Formula  Space group  Case  Theory  Result
Ba3Lu2O7  I4/mmm  +2% biaxial strain in the (110) plane, other dimensions held  r²SCAN  density of states within about 0.4 eV of the Fermi level 0.984 states/eV per atom; energy relative to the unstrained cell 9.790 meV/atom; mean in-plane stress, positive in tension 4.258 GPa
SnInAg  Ima2  -  GGA-PBEsol  density of states within about 0.4 eV of the Fermi level 0.392 states/eV per atom; energy of mixing from AgIn2 and AgSn2 in the I4/mcm structure -3.641 meV/atom
Sn3Bi2P6  R3m  on the lattice of Bi2Sn3As6  vdW-DF2  density of states within about 0.4 eV of the Fermi level 0.303 states/eV per atom
VHf2  P4/nmm  -  MS0  density of states within about 0.4 eV of the Fermi level 1.248 states/eV per atom
Pd2MgO3  C2/m  on the lattice of MgNi2O3  WC  density of states within about 0.4 eV of the Fermi level 0.408 states/eV per atom
Zr4InScN6  C2/m  -  GAM  density of states within about 0.4 eV of the Fermi level 0.239 states/eV per atom
Re3C  P-6m2  -  vdW-DF3-opt2  density of states within about 0.4 eV of the Fermi level 0.440 states/eV per atom
Ti3PtSe8  P-3m1  -  rVV10  density of states within about 0.4 eV of the Fermi level 0.410 states/eV per atom; shear modulus (Hill average) 22.93 GPa; Young's modulus (Hill average) 57.98 GPa; elastic constant C11 112.3 GPa; elastic constant C12 32.08 GPa; elastic constant C13 20.79 GPa
Cd5SnSe5Te  P3m1  -  WC  density of states within about 0.4 eV of the Fermi level 0.171 states/eV per atom
Hf3Ta2NbC6  P-3m1  on the lattice of Ti3Ta2NbC6  HSE  density of states within about 0.4 eV of the Fermi level 0.214 states/eV per atom
V4SiTe8  F-43m  -  LDA  density of states within about 0.4 eV of the Fermi level 0.695 states/eV per atom; spin polarisation near the Fermi level 0.62 %; largest spin moment on one atom 0.755 μB
Cu3SbTeS3  R3m  -  HSE  density of states within about 0.4 eV of the Fermi level 0.156 states/eV per atom; energy of mixing from Cu3SbS4 and Cu3SbTe4 in the P-43m structure 36.75 meV/atom